DFT results

[PBEsol] yttrium(III) selenide [C2/m, #12]: bulk modulus B = 44 GPa
[r2SCAN] Sc2Cu3Zn [P-3m1, #164]: volume per atom = 15.4 A^3/atom
[PBEsol] La2Pd2PBiO2 [P4mm, #99]: mass per unit volume = 8.301 g/cm3, average nearest-neighbour interatomic distance = 2.414 angstrom, cell parameter a = 4.201 angstrom, c-axis lattice parameter = 8.645 angstrom, average Bi-site bond length (4 nearest neighbors) = 2.735 angstrom
[PET-OMat-S (machine-learned potential)] GaAl3N2As2 [P3m1, #156]: formation enthalpy = -0.37 eV/atom
[r2SCAN] PbGe2SSeTe [I4mm, #107]: mass per unit volume = 6.261 g/cm3, average nearest-neighbour interatomic distance = 2.669 angstrom, cell parameter a = 4.148 angstrom, c-axis lattice parameter = 18.22 angstrom, average Ge-site bond length (6 nearest neighbors) = 2.963 angstrom
[PBEsol] MgZn2F6 [P-31m], at 4 GPa (remark: without LO-TO splitting): highest phonon wavenumber at q = 0 (without LO–TO splitting) = 493 cm-1
[PET-OMAD-S (machine-learned potential)] Au2Sn [I4/mmm, #139]: elastic stiffness coefficient c44 = 19.35 GPa, Voigt-Reuss-Hill Poisson ratio ν_VRH = 0.427
[PET-MAD-S 1.6 (machine-learned potential)] Ag3Al5 [Pmm2]: volume per atom = 16.3 A^3/atom
[r2SCAN] Lu2N [R-3m], on the lattice of Sc2N (remark: without LO-TO splitting): highest phonon wavenumber at q = 0 (without LO–TO splitting) = 491 cm-1
[r2SCAN] Pb2CdS3 [Immm, #71]: volume per atom = 24.5 A^3/atom
[evGW0@r2SCAN] copper selenite [P-1, #2], 4 GPa (remark: not the ground state): theoretical band gap = 3.70 eV; vs expt.: CuSeO3 (phase not stated) at ambient pressure: band gap 3.9 eV
[OFR2] Sc3C2 [R-3m]: volume per atom = 16.5 A^3/atom
[HSE12s+SOC] C49 TiSi2 [Cmcm]: theoretical band gap = 0.00 eV; vs expt.: band gap 0 eV (C49, metallic, no gap)
[PBEsol] CaCdF4 [I4_1/amd, #141]: elastic Debye temperature θD = 384.3 K
[PET-OMat-S (machine-learned potential)] BeMg3SeTe3 [Cm, #8]: volume per atom = 29.4 A^3/atom
[LDA] Sn7C [Pm, #6], +5.4% shear deformation between [001] and [010]: mean density of states in a window of roughly ±0.2 eV centred on EF = 0.259 states/eV per atom, elastic strain energy = 6.921 meV per atom, shearing stress (τ) = 1.431 GPa